crystal  case  functional  Bader partial charge q on one nitrogen atom lying 1.1 Å from the defect center [e]  Bader partial charge q on one nitrogen atom lying 1.6 Å from the defect center [e]  average partial charge from Bader analysis of 3 silicon atoms 2.2 Å away from the defect center [e]  average partial charge from Bader analysis of 3 silicon atoms 2.5 Å away from the defect center [e]  average partial charge from Bader analysis of 3 nitrogen atoms 2.5 Å away from the defect center [e]  average partial charge from Bader analysis of 3 nitrogen atoms 3.0 Å away from the defect center [e]
beta-silicon nitride  H_i defect, charge +1  r²SCAN  -2.13  -2.27  3.08  3.08  -2.31  -2.31